Calculations on CH<sub>3</sub>CH(CH<sub>3</sub>)OH on Mo(110) with optB88-vdW//rev-vdW-DF2 (remark: the same calculation in rev-vdW-DF2 missed its lab check on binding energies) yield an adsorption free energy in the harmonic approximation at 200 °C and 10 Pa of 0.18 eV, an adsorption free energy in the harmonic approximation at 300 °C and 10 Pa of 0.43 eV and an adsorption free energy in the harmonic approximation at 400 °C and 10 Pa of 0.68 eV.
With HSE06 on r²SCAN geometries, we obtain for an O atom (bonded to 2 In and 2 Zn; 3.33 Å from the defect) at an O vacancy holding one H (charge -1; as H on metal; the missing O was bonded to 2 In and 2 Ga; nearest metals Ga at 2.1 Å, In at 2.4 Å, Ga at 2.4 Å, In at 2.8 Å and In at 3.2 Å) in a-InGaZnO<sub>4</sub> obtained at a quenching rate of 270 K ps⁻¹ (remark: such values missed their lab check; a learned potential made the glass; it may ionize in a larger cell; metals trap two of the electrons, and in HSE06 such forms are almost never as stable as charge +1; includes a lasting rearrangement of the glass) a ¹⁷O quadrupole coupling C_Q (eQV_zz/h) of -3.38 MHz.
Calculations on an F atom (bonded to B; accepting 2 H bonds from O) of intact adsorbed BF3 on am-SiO<sub>2</sub> with a surface OH concentration of 4.1 per nm² (0.69 nm⁻² coverage) with r²SCAN ΔSCF on r²SCAN+rVV10 geometries (remark: not checked against measurements; one small patch, and a learned potential made the glass; the surface is metastable, as it has a lower form; at best metastable, as a reacted form is lower) yield a F 1s binding energy shift relative to F bonded to B in gas-phase BF<sub>3</sub> of -2.40 eV, a ΔBE_initial(F 1s) vs. F bonded to B in BF<sub>3</sub>(g) of -0.91 eV and a F 1s core-level shift minus its initial-state part, relative to F bonded to B in gas-phase BF<sub>3</sub> of -1.49 eV.
With HSE06-D3//r²SCAN+rVV10, we obtain for atomic Br adsorbed on fluorinated monoclinic HfO2(-111), with 18.3 F per nm² (adsorbate density 0.76 nm^-2) (remark: not checked against measurements; the surface is metastable, as it has a lower form; a bond of the surface opens) a binding energy to the surface (negative if bound) of -0.42 eV and a ΔE<sub>ads</sub> relative to ½ Br<sub>2</sub>(g) of 0.73 eV.
With PBEsol on r²SCAN+rVV10 geometries, we obtain for perovskite BaTiO3 ((001) film clamped to the lattice of SrMoO3, space group Cm, pseudocubic axes a ≤ b) (remark: not checked against measurements) a mean Born dynamical charge of barium in the a direction of 2.77 e, a mean Born effective charge Z*<sub>bb</sub> of Ba of 2.77 e, a site-averaged BEC of Ba along c of 2.86 e, a mean Born dynamical charge of titanium in the a direction of 6.69 e, a mean Born effective charge Z*<sub>bb</sub> of Ti of 6.69 e and a site-averaged BEC of Ti along c of 5.56 e.
Calculations on the reaction TaH2Cp2* → TaH2(Cp)* + (Cp)* on Si-terminated TaSi2(10-12) with r²SCAN+rVV10//rev-vdW-DF2 (remark: this method puts whole depositions too far uphill; the surface itself rearranges) yield an energy change of the surface reaction, each species adsorbed on its own of -0.87 eV.
Calculations on a free-standing (110) film of 8 cation layers cut from tetragonal (P42/nmc) ZrO2 (indexed on a 3.6 × 3.6 × 5.2 Å cell, in-plane lattice relaxed, with areas as cut, bare) with HSE06 on r²SCAN+rVV10 geometries (remark: not checked against measurements; the k-mesh can miss a band edge) yield a mean ionization potential (IP) of the top and bottom surfaces of 8.36 eV, an electron affinity averaged over both surfaces of 3.42 eV and a calculated bandgap energy (counting any surface states) of 4.94 eV.
Calculations on the reaction H2Se(g) → SeH* + H* (dissociative adsorption) at the two atoms of one dimer (bare Si and bare Si) on otherwise chlorine-covered silicon (001)-(2×1) surface (2.36 nm² simulation cell) with RPBE//r²SCAN+rVV10 (remark: r2SCAN+rVV10 missed its lab check on barriers) yield an activation barrier from the adsorbed state of 0.12 eV, an E<sub>TS</sub> relative to separated reactants of -0.50 eV and an E<sub>a</sub>,rev of 1.65 eV.
With r²SCAN+rVV10 on rev-vdW-DF2 geometries, we obtain for an ordered monolayer of the carboxylic acid C3H6O2 (R-COOH → RCOO* + ½ H2, R = ethyl) on bare TiN(100) (remark: this kind of calculation missed its lab check) a surface coverage that minimizes the energy per molecule (out of 3.2, 3.74 and 4.48) of 4.48 molecules/nm².
Calculations on the gas-phase reaction NbCl → Nb + Cl with a collision-limit estimate on r²SCAN-D4//PBE0-D3(BJ) (remark: not checked against measurements; spin-orbit coupling is treated only roughly) yield a maximum possible log10 k∞ at 200 °C, k∞ in s⁻¹ of -33.3, a maximum possible log10 k∞ at 300 °C, k∞ in s⁻¹ of -24.9 and a maximum possible log10 k∞ at 400 °C, k∞ in s⁻¹ of -19.0.
With DD-RSH-CAM, we obtain for La on Ga's site in alpha-Ga2O3 (space group R-3c) a maximum stable charge state, q<sub>max</sub> of 3 e and a lower limit of the stable charge states of 0.00 e.
Calculations on a hydrogen ion (H⁺, N–H bonded) at a wurtzite AlN 180° DW (wall plane (21-30)) (IDB* model, kink interval 2½ cells, step mechanism: kink motion, charge: +1, wall area per defect: 82 Å²) with PBEsol on r²SCAN+rVV10 geometries (remark: not checked against measurements; the defect partly reverses its neighbours; uncorrected for its images' field, which can attract the wall) yield a defect-to-DW binding energy (positive means attraction) of 0.548 eV and an absolute energy difference between the two domains of 0.000 eV.
With r²SCAN on r²SCAN+rVV10 geometries, we obtain for a Zn atom (bonded to 2 C, and to 2 Al and 2 Ru of the surface) of intact adsorbed ZnEt2 on bare (110) face of RuAl (1.00 nm⁻² coverage) (remark: at best metastable, as a reacted form is lower) a ground-state Bader charge of Zn of 0.42 e, a Bader charge on core-ionised Zn, counting the hole's positive charge of 0.67 e and a number of electrons gained by the adsorbate on core-hole formation from Bader analysis, which overestimates the charge transfer of 0.82.
With HSE06 on r²SCAN+rVV10 geometries, we obtain for wurtzite AlN with Lu on 16.7% of the cation sites ((0001) film at +2% biaxial strain, one quasi-random Al40Lu8N48 cell, uniform polarization reversal through the layered hexagonal structure) (remark: not checked against measurements) a polarization reversal barrier of 258.6 meV per formula unit.
Calculations on an O atom (neighbours Ga at 1.80 Å (which has 4 O), Zn at 1.88 Å (4 O), Zn at 1.96 Å (4 O); 2.3 Å from the defect) at interstitial H (charge 0; as H on metal; nearest metals Zn at 1.8 Å, Zn at 2.1 Å, Ga at 2.4 Å, Zn at 2.4 Å and Zn at 2.9 Å) in a-In–Ga–Zn–O with cation ratio In:Ga:Zn = 1:1:4 with LAK on r²SCAN geometries (remark: a learned potential made the glass; this form is never the stable one in HSE06) yield a s contribution to the local spin moment in the PAW sphere of 0.007 electrons and a p component of the local spin magnetization in the PAW sphere of 0.104 electrons.
Calculations on the reaction H2* + I* → HI* + H* on Al-terminated θ-CuAl2(001) with harmonic transition-state theory on rev-vdW-DF2 (remark: this method missed its lab check on barriers; only an estimate, as no saddle converged) yield a log10 of the forward rate coefficient in s⁻¹ per surface site at 200 °C, for unit coverages of the reactants of -3.6, a log10 of the forward rate coefficient in s⁻¹ per surface site at 300 °C, for unit coverages of the reactants of -1.2, a log10 of the forward rate coefficient in s⁻¹ per surface site at 400 °C, for unit coverages of the reactants of 0.5 and a log10 of the reverse reaction rate per site in s⁻¹ at unit coverages and 300 °C of 12.9.
Calculations on the gas-phase oxidative addition Ir(EtCp) + CH3OH → IrH(CH3O)(EtCp) with transition-state theory with Eckart tunneling on ωB97M-V//ωB97X-D3(BJ) (remark: this method missed its lab check on rates; needs a change of spin, so may be far slower; overstated, as the saddle lies below the reactants; may be far slower at low pressure; strong spin-orbit coupling is left out) yield a log10 of the fraction of collisions leading to reaction at 100 °C (singlet path, high-pressure limit) of 0.0, a log10 of the fraction of collisions leading to reaction at 200 °C (singlet path, high-pressure limit) of -0.2, a log10 of the fraction of collisions leading to reaction at 300 °C (singlet path, high-pressure limit) of -0.8 and a log10 of the fraction of collisions leading to reaction at 400 °C (singlet path, high-pressure limit) of -1.6.
With r²SCAN+rVV10, we obtain for the band of the bend of OH bonded to two Al and Hf (the higher in wavenumber of 2 such; 2 modes per cell) at the reacting site before the step O-H* + O-HfCl3* → (O)2HfCl2* + HCl (earlier: HfCl4 binds at O-H and loses Cl as HCl) on hydroxylated alpha-Al<sub>2</sub>O<sub>3</sub> (0001) carrying 15.3 × 10¹⁴ bridging OH/cm² (slab model with a cell area of 1.4 nm²) (remark: not checked against measurements) an integrated IR absorption intensity per cell, polarised along the surface normal of 120 km/mol.
With ωB97M-V/SMD//B3LYP-D4, we obtain for HO<sub>2</sub>⁻ oxidation of the silicon–hydrogen bond of Si(OH)<sub>3</sub>-H in aqueous medium (explicit solvation by 3 extra waters, 1 molar etchant, oxidation in more than one elementary step) (remark: this method missed its lab check; probably too high, as this functional overestimates saddles with a long O-O bond) a gas-phase ΔE<sub>el</sub> part of the activation Gibbs energy at 25 °C of 64.9 kJ/mol, a continuum solvation term of the activation Gibbs energy ΔG‡ at 25 °C of 7.4 kJ/mol, a zero-point component ΔE<sub>ZPE</sub> of the Gibbs activation energy at 25 °C of -7.7 kJ/mol, a finite-temperature enthalpy correction to the Gibbs free energy barrier (without ZPVE) at 25 °C of 0.6 kJ/mol and an entropic contribution (−TΔS‡) to the Gibbs free energy of activation at 25 °C of 0.0 kJ/mol.
With r²SCAN+rVV10 on rescaled PBEsol geometries, we obtain for the silicon impurity atom on the (0001) facet of hexagonal elemental ruthenium (Ru) (space group P6<sub>3</sub>/mmc) (close-packed type A step with a fourfold microfacet, unreconstructed (01-19) vicinal slab, step types alternating between A and B, terraces of mean width 10.5 Å, 8.1 Å of step length per Si atom) (remark: not checked against measurements) a step binding energy (most stable step site vs. most stable terrace site, positive if the step is favored) of 0.41 eV, a change in step energy per unit length on moving Si from the terrace to the step of -50 meV/Å, a base-10 logarithm of the occupation of the most favourable step site relative to the most favourable terrace site (dilute Boltzmann approximation, 25 °C) of 6.9, a base-10 logarithm of the occupation of the most favourable step site relative to the most favourable terrace site (dilute Boltzmann approximation, 200 °C) of 4.3 and a base-10 logarithm of the occupation of the most favourable step site relative to the most favourable terrace site (dilute Boltzmann approximation, 400 °C) of 3.0.
With r²SCAN-D4//ωB97X-D3(BJ), we obtain for OF → O + F (gas phase) (remark: not checked against measurements) a bond dissociation energy D_0 of 2.45 eV.
With PBE0-D3(BJ)//ωB97X-D3(BJ), we obtain for the gas-phase dissociation Co(SiH3)(CO)3 → Co(CO)3 + SiH3 (remark: not checked against measurements; the double hybrid and the other functionals disagree) a bond dissociation energy D_0 of 1.96 eV.
With r²SCAN+rVV10, we obtain for a free-standing rutile (P42/mnm) TiO<sub>2</sub>(110) slab with 3 cation layers (clean slab) (remark: this method missed its lab check) a percentage change from bulk in the separation of cation layers 1 and 2 (labelled from the surface inwards, mean of upper and lower faces) of 0.1 %.
With B2GP-PLYP-D3(BJ)//ωB97X-D3(BJ), we obtain for dissociative electron attachment to gas-phase MoF<sub>2</sub>Cl<sub>4</sub> yielding Cl⁻ and MoF<sub>2</sub>Cl<sub>3</sub> (remark: not checked against measurements) a thermochemical reaction threshold ΔE(0 K) of -1.79 eV.
With ωB97M-V//ωB97X-D3(BJ), we obtain for gaseous RhCp(C2Me2)(CO) (name: (2-butyne)(carbonyl)(cyclopentadienyl)rhodium) a Rh 4d character of the excess-electron orbital in the rearranged anion of 59 %, a C 2p character of the excess-electron orbital in the rearranged anion of 33 % and a root-mean-square (RMS) radius of the attached electron's orbital in the structurally rearranged anion of 1.8 Å.
Calculations on a Zn atom (bonded to 4 O at 1.94 to 2.05 Å; 0.1 Å into the amorphous InGaZnO4 from the interface) in a stack of amorphous InGaZnO<sub>4</sub> with an amorphous SiO<sub>2</sub> overlayer with HSE06 ΔSCF (remark: atoms' shifts narrowly missed their lab check; one small model of the interface) yield a Zn 2p BE shift (reference: mean peak position inside the amorphous InGaZnO<sub>4</sub> film) of 0.35 eV.
Calculations on the perovskite phase of KNbO<sub>3</sub> (P4mm phase, (001) film, biaxial strain of -3%) with GGA-PBEsol (remark: not checked against measurements) yield a strain energy E<sub>strain</sub> relative to the zero-stress cell of 74.7 meV per formula unit and an average biaxial stress (+ tensile, − compressive) of -7.5 GPa.
Calculations on the reaction [C2H6N]* + Ru(tmm)(CO)3 → [C2H6N]Ru(tmm)(CO)2* + CO (Ru(tmm)(CO)3 = tricarbonyl(trimethylenemethane)ruthenium) at a full inhibitor layer of bis(dimethylamino)dimethylsilane (bound by SiMe2(NMe2)2 → SiC4H12N* + C2H6N*; 1.3 per nm²) on clean C54-TiSi<sub>2</sub>(001) (A = 1.57 nm², P = 10 Pa) with transition-state theory on optB88-vdW//r²SCAN+rVV10 (remark: not checked against measurements; a higher saddle may lie on the way; from a constrained structure, not a true saddle; the constraint may raise the top; the slab has a lower form; the true top may be higher; with estimated vibrations) yield an Arrhenius activation energy for reaction from the adsorbed state (250 °C) of 3.53 eV, a log10 of the surface reaction rate constant relative to the adsorbed state, k in s⁻¹, T = 250 °C of -20.9 and a log10 of the reactive sticking coefficient at 250 °C of -29.7.
With r²SCAN, we obtain for Co at the Σ3 (111)[1-10] symmetric tilt grain boundary in bcc Nb (most stable site, one solute atom per 0.76 nm²) (remark: a lower structure of the clean boundary exists) a minimum Co-Nb distance from the solute of 2.42 Å, a Q<sub>Bader</sub>(Co solute) of -1.20 e, a Hirshfeld-partitioned magnetic moment of solute Co of 1.03 μB and a cobalt solute atomic volume from Voronoi analysis of 15.1 Å³.
With r²SCAN+rVV10//rev-vdW-DF2, we obtain for the reaction Ir(MeCp)(chd)* + O* → Ir(cyclo[CH2CHCHCHCHCH])(MeCp)* + OH* on Ir(211) (chd: 1,3-cyclohexadiene) (remark: the same calculation in rev-vdW-DF2 missed its lab check; a much lower path may exist) an E<sub>a</sub> relative to separately adsorbed reactants of 1.80 eV.
Calculations on the reaction N-H* + PH3 → N-PH2* + H2 on amorphous Si<sub>3</sub>N<sub>4</sub> surface with 4.3 NH<sub>2</sub> nm⁻² and 4.3 NH nm⁻² (1.16 nm² periodic slab model) with ωB97M-V//r²SCAN+rVV10 (remark: r2SCAN+rVV10 missed its lab check on barriers; its edge-sharing tetrahedra may be unusually reactive; one patch of a glass that a learned potential made; the slab has a lower form) yield an E<sub>a</sub> from the adsorbed state of 2.51 eV and an E<sub>TS</sub> relative to the separated reactants of 2.15 eV.
With r²SCAN+rVV10 with PBEsol's Born charges and ε∞, we obtain for the 8-formula-unit anatase TiO<sub>2</sub> supercell with 4 Zr substituted for Ti (one SQS supercell relaxed to zero stress, P21 symmetry, parent anatase axes, a ≤ b, clamped single-domain response at 0 K) (remark: this method missed its lab check; functionals disagree on how polar it is; seems to include a switch that may be irreversible; the cell is polar, so this may be a frozen ferroelectric's response) a secant permittivity along b between ±1 MV/cm of 86.6, a ΔP<sub>b</sub> at 1 MV/cm (stiffer polarity) of 3.33 μC/cm2, an energy storage density at 1 MV/cm along b, in the stiffer direction of 1.57 J/cm³, a ΔP<sub>b</sub> from 0 to 1 MV/cm (E ∥ b, softer sense) of 11.82 μC/cm2 and an ESD at 1 MV/cm along b (softer bias polarity) of 2.52 J/cm³.